[DFT (r2SCAN)] Ni6GeSi [P4/mmm]: second-order elastic constant C11 = 325 GPa, second-order elastic constant C12 = 178 GPa, second-order elastic constant C13 = 178 GPa, second-order elastic constant C33 = 324 GPa, second-order elastic constant C44 = 133 GPa, second-order elastic constant C66 = 134 GPa
[DFT (r2SCAN)] intermetallic Zr₄PdAl [No. 97]: second-order elastic constant C11 = 157 GPa, second-order elastic constant C12 = 96.1 GPa, second-order elastic constant C13 = 98.1 GPa, second-order elastic constant C33 = 149 GPa, second-order elastic constant C44 = 23.2 GPa, second-order elastic constant C66 = 5.2 GPa
[DFT (r2SCAN)] intermetallic CaYPd [No. 12]: second-order elastic constant C11 = 86.5 GPa, second-order elastic constant C12 = 35.3 GPa, second-order elastic constant C13 = 31.1 GPa, second-order elastic constant C22 = 86.7 GPa, second-order elastic constant C23 = 33.2 GPa, second-order elastic constant C33 = 67.1 GPa
[DFT (r2SCAN)] La₃Zn₂Ge₄ (lanthanum zinc germanide) [No. 12]: second-order elastic constant C44 = 59.4 GPa, second-order elastic constant C55 = 46.1 GPa, second-order elastic constant C66 = 56.6 GPa, second-order elastic constant C15 = -14.4 GPa, second-order elastic constant C25 = 1.3 GPa, second-order elastic constant C35 = -7.5 GPa
[DFT (r2SCAN)] La₂ZnSi (lanthanum zinc silicide) [No. 11]: second-order elastic constant C11 = 88.9 GPa, second-order elastic constant C12 = 29.5 GPa, second-order elastic constant C13 = 42.5 GPa, second-order elastic constant C22 = 108 GPa, second-order elastic constant C23 = 28.5 GPa, second-order elastic constant C33 = 88.1 GPa
[DFT (r2SCAN)] intermetallic ScNi₄Cd [No. 216]: second-order elastic constant C11 = 247 GPa, second-order elastic constant C12 = 118 GPa, second-order elastic constant C44 = 87.1 GPa
[r²SCAN+U+rVV10] W₂OF₈ [No. 1]: second-order elastic constant C44 = 16.9 GPa, second-order elastic constant C55 = 21.3 GPa, second-order elastic constant C66 = 8.6 GPa, second-order elastic constant C14 = 1.9 GPa, second-order elastic constant C15 = 2.2 GPa, second-order elastic constant C16 = 3.1 GPa
[DFT (r2SCAN)] SrTaO₂N [No. 9]: second-order elastic constant C44 = 63.9 GPa, second-order elastic constant C55 = 107 GPa, second-order elastic constant C66 = 74.8 GPa, second-order elastic constant C15 = 18.0 GPa, second-order elastic constant C25 = 24.8 GPa, second-order elastic constant C35 = 22.5 GPa
[DFT (r2SCAN)] Mg₃Sn(CO₃)₄ [No. 155]: second-order elastic constant C11 = 215 GPa, second-order elastic constant C12 = 99.3 GPa, second-order elastic constant C13 = 64.1 GPa, second-order elastic constant C33 = 123 GPa, second-order elastic constant C44 = 40.3 GPa, second-order elastic constant C14 = 19.8 GPa
[DFT (r2SCAN)] Sc₆CoSe₂ (scandium cobalt selenide) [No. 189]: second-order elastic constant C11 = 132 GPa, second-order elastic constant C12 = 63.8 GPa, second-order elastic constant C13 = 47.6 GPa, second-order elastic constant C33 = 126 GPa, second-order elastic constant C44 = 61.1 GPa
[DFT (r2SCAN)] HfRu₆P₄ (hafnium ruthenium phosphide) [No. 187]: second-order elastic constant C11 = 438 GPa, second-order elastic constant C12 = 180 GPa, second-order elastic constant C13 = 190 GPa, second-order elastic constant C33 = 397 GPa, second-order elastic constant C44 = 88.9 GPa
[DFT (r2SCAN)] intermetallic Cr₂Ru₅Ir [No. 38]: second-order elastic constant C11 = 480 GPa, second-order elastic constant C12 = 134 GPa, second-order elastic constant C13 = 125 GPa, second-order elastic constant C22 = 502 GPa, second-order elastic constant C23 = 164 GPa, second-order elastic constant C33 = 496 GPa
[DFT (r2SCAN)] Sr₂Sn₃O₈ (strontium tin oxide) [No. 12]: second-order elastic constant C11 = 160 GPa, second-order elastic constant C12 = 60.4 GPa, second-order elastic constant C13 = 78.9 GPa, second-order elastic constant C22 = 211 GPa, second-order elastic constant C23 = 104 GPa, second-order elastic constant C33 = 193 GPa
[DFT (r2SCAN)] intermetallic La₄IrAu [No. 11]: second-order elastic constant C11 = 59.2 GPa, second-order elastic constant C12 = 29.5 GPa, second-order elastic constant C13 = 39.1 GPa, second-order elastic constant C22 = 52.6 GPa, second-order elastic constant C23 = 32.4 GPa, second-order elastic constant C33 = 92.5 GPa
[r²SCAN+rVV10] Rb8Sb2Se [Immm]: second-order elastic constant C11 = 27.4 GPa, second-order elastic constant C12 = 10.0 GPa, second-order elastic constant C13 = 5.2 GPa, second-order elastic constant C22 = 20.8 GPa, second-order elastic constant C23 = 11.2 GPa, second-order elastic constant C33 = 19.0 GPa
[r²SCAN+rVV10] Cu2GeTe2Se [Imm2]: second-order elastic constant C11 = 99.9 GPa, second-order elastic constant C12 = 35.8 GPa, second-order elastic constant C13 = 58.3 GPa, second-order elastic constant C22 = 105 GPa, second-order elastic constant C23 = 44.8 GPa, second-order elastic constant C33 = 75.9 GPa
[DFT (r2SCAN)] Ir5Pt4 [I4/mmm]: second-order elastic constant C11 = 521 GPa, second-order elastic constant C12 = 203 GPa, second-order elastic constant C13 = 241 GPa, second-order elastic constant C33 = 492 GPa, second-order elastic constant C44 = 149 GPa, second-order elastic constant C66 = 118 GPa
[r²SCAN+U] Ni₂ZrSnO₆ (nickel zirconium tin oxide) [No. 146]: second-order elastic constant C15 = -1.6 GPa
[r²SCAN+rVV10] Mg₃Si₄O₁₀(O₂) [No. 9]: second-order elastic constant C11 = 289 GPa, second-order elastic constant C12 = 105 GPa, second-order elastic constant C13 = 14.8 GPa, second-order elastic constant C22 = 247 GPa, second-order elastic constant C23 = 14.4 GPa, second-order elastic constant C33 = 56.3 GPa
[r²SCAN+U] SrZnMn(PO4)2 [P-1]: second-order elastic constant C11 = 160 GPa, second-order elastic constant C12 = 65.1 GPa, second-order elastic constant C13 = 61.4 GPa, second-order elastic constant C22 = 100 GPa, second-order elastic constant C23 = 62.3 GPa, second-order elastic constant C33 = 145 GPa
[DFT (r2SCAN)] intermetallic Ca₂Y₂Zn₃ [No. 166]: second-order elastic constant C11 = 74.3 GPa, second-order elastic constant C12 = 33.8 GPa, second-order elastic constant C13 = 18.7 GPa, second-order elastic constant C33 = 56.6 GPa, second-order elastic constant C44 = 26.6 GPa, second-order elastic constant C14 = -1.1 GPa
[r²SCAN+U] BaFe₂Nb₄O₁₄ (barium iron niobium oxide) [No. 2]: second-order elastic constant C11 = 125 GPa, second-order elastic constant C12 = 45.0 GPa, second-order elastic constant C13 = 33.2 GPa, second-order elastic constant C22 = 94.3 GPa, second-order elastic constant C23 = 20.3 GPa, second-order elastic constant C33 = 57.1 GPa
[DFT (r2SCAN)] MgNb2Co3Sb3 [Cc]: second-order elastic constant C46 = 10.2 GPa
[r²SCAN+rVV10] Tl2Te2O5 [P21/c]: second-order elastic constant C44 = 26.6 GPa, second-order elastic constant C55 = 14.5 GPa, second-order elastic constant C66 = 12.0 GPa, second-order elastic constant C15 = -3.9 GPa, second-order elastic constant C25 = 5.3 GPa, second-order elastic constant C35 = -8.2 GPa